Rb4MgP2 (R-3m) by SevenNet-0 (machine-learned potential) → shear modulus (Hill average) 5.17 GPa, Young's modulus (Hill average) 13.71 GPa, elastic constant C11 20.79 GPa, elastic constant C12 9.01 GPa, elastic constant C13 8.10 GPa, elastic constant C33 25.84 GPa
GeSb2S2Te2 (R3m) by optB88-vdW → shear modulus (Hill average) 21.00 GPa, Young's modulus (Hill average) 52.49 GPa, elastic constant C11 83.46 GPa, elastic constant C12 25.46 GPa, elastic constant C13 22.83 GPa, elastic constant C33 35.07 GPa
K2PtSe2 (Cmc21) by SevenNet-0 (machine-learned potential) → shear modulus (Hill average) 11.74 GPa, Young's modulus (Hill average) 30.40 GPa, Poisson's ratio (Hill average) 0.295, longitudinal speed of sound in a polycrystal 2.846 km/s, transverse speed of sound in a polycrystal 1.534 km/s, elastic Debye temperature 166.5 K
rock-salt CaTe (Fm-3m) by PET-OMAD-S (machine-learned potential) → shear modulus (Hill average) 25.65 GPa, Young's modulus (Hill average) 63.93 GPa, elastic constant C11 95.42 GPa, elastic constant C12 15.30 GPa, elastic constant C44 18.88 GPa, highest zone-centre vibration of the computed cell 176.1 cm⁻¹
Zr3InN (Pm-3m) by MACE-MPA-0 (machine-learned potential) → shear modulus (Hill average) 70.03 GPa, Young's modulus (Hill average) 179.7 GPa, elastic constant C11 228.8 GPa, elastic constant C12 92.72 GPa, elastic constant C44 71.38 GPa, Poisson's ratio (Hill average) 0.283
Cu2GaBS4 (I-42m) by MACE-MPA-0 (machine-learned potential) → shear modulus (Hill average) 34.99 GPa, Young's modulus (Hill average) 92.82 GPa, elastic constant C11 116.3 GPa, elastic constant C12 76.38 GPa, elastic constant C13 72.61 GPa, elastic constant C33 127.2 GPa
Zn2HfSnO6 (R3) by PBEsol0 → shear modulus (Hill average) 52.33 GPa, Young's modulus (Hill average) 143.3 GPa, highest zone-centre vibration of the computed cell 678.6 cm⁻¹, energy of mixing from ZnSnO3 and ZnHfO3 in the R-3 structure 19.89 meV/atom, Poisson's ratio (Hill average) 0.369, longitudinal speed of sound in a polycrystal 5.699 km/s
Hf2MoN3 (Immm) by PET-OMAD-S (machine-learned potential) → shear modulus (Hill average) 122.9 GPa, Young's modulus (Hill average) 317.6 GPa, Poisson's ratio (Hill average) 0.292, longitudinal speed of sound in a polycrystal 5.772 km/s, transverse speed of sound in a polycrystal 3.130 km/s, elastic Debye temperature 468.7 K
In2Ga4AlAsSb6 (Cm) by GGA-PBEsol → shear modulus (Hill average) 28.00 GPa, Young's modulus (Hill average) 70.90 GPa, highest zone-centre vibration of the computed cell 309.9 cm⁻¹, energy of mixing from Ga6AlAsSb6 and In6AlAsSb6 in the Imm2 structure 5.505 meV/atom, Poisson's ratio (Hill average) 0.266, Vickers hardness (empirical estimate) 4.228 GPa
B2AsSb (P-4m2) by PET-OMAD-S (machine-learned potential) → shear modulus (Hill average) 83.04 GPa, Young's modulus (Hill average) 200.6 GPa, elastic constant C11 232.7 GPa, elastic constant C12 33.36 GPa, elastic constant C13 74.03 GPa, elastic constant C33 201.2 GPa
PdS (P42/mmc) by PET-OMAD-S (machine-learned potential) → shear modulus (Hill average) 17.85 GPa, Young's modulus (Hill average) 50.69 GPa, elastic constant C11 137.1 GPa, elastic constant C12 53.91 GPa, elastic constant C13 112.8 GPa, elastic constant C33 228.1 GPa
Ga3AlP2Sb2 (Cmm2) by GGA-PBEsol → shear modulus (Hill average) 37.96 GPa, Young's modulus (Hill average) 95.44 GPa, Poisson's ratio (Hill average) 0.257, Vickers hardness (empirical estimate) 5.732 GPa, longitudinal speed of sound in a polycrystal 4.998 km/s
Sc2ZrN2 (Immm) by PET-OMat-S (machine-learned potential) → shear modulus (Hill average) 90.69 GPa, Young's modulus (Hill average) 225.2 GPa, Poisson's ratio (Hill average) 0.241, longitudinal speed of sound in a polycrystal 7.411 km/s, transverse speed of sound in a polycrystal 4.326 km/s, elastic Debye temperature 588.0 K
CsRb3Te2 (P-4m2) by SevenNet-l3i5 (machine-learned potential) → shear modulus (Hill average) 4.70 GPa, Young's modulus (Hill average) 12.37 GPa, elastic constant C11 17.26 GPa, elastic constant C12 8.45 GPa, elastic constant C13 7.59 GPa, elastic constant C33 18.21 GPa
Cd3ZnSe2Te2 (R3m) by Stillinger-Weber (force field) → shear modulus (Hill average) 24.20 GPa, Young's modulus (Hill average) 62.41 GPa, elastic constant C11 84.06 GPa, elastic constant C12 33.25 GPa, elastic constant C13 30.82 GPa, elastic constant C33 87.17 GPa
alpha-GaF3 by PET-OMAD-S (machine-learned potential) → shear modulus (Hill average) 44.09 GPa, Young's modulus (Hill average) 93.77 GPa, elastic constant C11 81.90 GPa, elastic constant C12 -20.97 GPa, elastic constant C13 30.97 GPa, elastic constant C33 124.5 GPa
Cd3MoN4 (Pmn21) by PET-OMat-S (machine-learned potential) → shear modulus (Hill average) 36.71 GPa, Young's modulus (Hill average) 99.08 GPa, Poisson's ratio (Hill average) 0.349, longitudinal speed of sound in a polycrystal 4.954 km/s, transverse speed of sound in a polycrystal 2.383 km/s, elastic Debye temperature 318.5 K
NaMg2Cd2P3 (R-3m) by MACE-MPA-0 (machine-learned potential) → shear modulus (Hill average) 20.46 GPa, Young's modulus (Hill average) 53.47 GPa, elastic constant C11 95.12 GPa, elastic constant C12 50.57 GPa, elastic constant C13 20.44 GPa, elastic constant C33 62.44 GPa
Li3CaRu2Ga6 (R3m) by PET-OMat-S (machine-learned potential) → shear modulus (Hill average) 38.84 GPa, Young's modulus (Hill average) 99.67 GPa, highest zone-centre vibration of the computed cell 386.6 cm⁻¹, energy of mixing from Ca2RuGa3 and Li2RuGa3 in the R-3m structure 1.558 meV/atom, Poisson's ratio (Hill average) 0.283, longitudinal speed of sound in a polycrystal 4.853 km/s
Cs2LiRhF6 (P-3m1) by optB88-vdW → shear modulus (Hill average) 14.39 GPa, Young's modulus (Hill average) 37.86 GPa, elastic constant C11 57.45 GPa, elastic constant C12 26.32 GPa, elastic constant C13 15.76 GPa
MoAuAl (I4mm) by PET-OMAD-S (machine-learned potential) → shear modulus (Hill average) 47.72 GPa, Young's modulus (Hill average) 131.3 GPa, elastic constant C11 278.2 GPa, elastic constant C12 130.2 GPa, elastic constant C13 131.5 GPa, elastic constant C33 241.1 GPa
Zn2PdNi (P4/mmm) by GGA-PBEsol → shear modulus (Hill average) 70.26 GPa, Young's modulus (Hill average) 185.1 GPa, elastic constant C11 244.1 GPa, elastic constant C12 115.0 GPa, elastic constant C13 146.5 GPa, elastic constant C33 212.1 GPa
CsSeO4 (P-1) by GGA-PBEsol → shear modulus (Hill average) 5.65 GPa, Young's modulus (Hill average) 14.30 GPa, Poisson's ratio (Hill average) 0.264, longitudinal speed of sound in a polycrystal 2.167 km/s, transverse speed of sound in a polycrystal 1.226 km/s
HfTa3C4 (Cmmm) by PET-OMat-S (machine-learned potential) → shear modulus (Hill average) 187.2 GPa, Young's modulus (Hill average) 462.5 GPa, Poisson's ratio (Hill average) 0.235, longitudinal speed of sound in a polycrystal 6.241 km/s, transverse speed of sound in a polycrystal 3.673 km/s, elastic Debye temperature 536.8 K